Computed values

double perovskite Sr2ZnMoO6 in I4/m by the study of doping limits (r2SCAN, against HSE06's band edges) -> n-type doping limit below the conduction-band bottom -0.23 eV, p-type doping limit above the valence-band top 1.82 eV
In2GaP3 in I-4m2 by the study of doping limits (r2SCAN, against HSE06's band edges) -> n-type doping limit below the conduction-band bottom -0.54 eV, p-type doping limit above the valence-band top -0.55 eV
Ca2LaTaO6 in Pc by the study of doping limits (r2SCAN, against HSE06's band edges) -> n-type doping limit below the conduction-band bottom 1.37 eV, p-type doping limit above the valence-band top 2.20 eV, lower doping limit 1.37 eV
BeIn2SiN4 in I-4 by the study of doping limits (r2SCAN, against HSE06's band edges) -> n-type doping limit below the conduction-band bottom -0.71 eV, p-type doping limit above the valence-band top 1.55 eV
SiAs2Se4 in R-3m by the study of doping limits (r2SCAN+rVV10, against HSE06's band edges) -> n-type doping limit below the conduction-band bottom 1.755 eV, p-type doping limit above the valence-band top 1.56 eV
rutile SnO2 in P42/mnm by the study of doping limits (r2SCAN, against HSE06's band edges) -> n-type doping limit below the conduction-band bottom -2.52 eV, p-type doping limit above the valence-band top 0.58 eV, lower doping limit -2.52 eV
MgCd2S3 in Cmc21 by the study of doping limits (r2SCAN+rVV10, against HSE06's band edges) -> n-type doping limit below the conduction-band bottom -0.43 eV, p-type doping limit above the valence-band top 0.13 eV
Mg4TeSe3 in R3m by the study of doping limits (r2SCAN+rVV10, against HSE06's band edges) -> n-type doping limit below the conduction-band bottom -0.62 eV, p-type doping limit above the valence-band top -0.07 eV